First-principles data

compound	space group	functional	formation energy [eV/atom]
NiAs2O4	P42/mbc, #135	r2SCAN+U	-1.36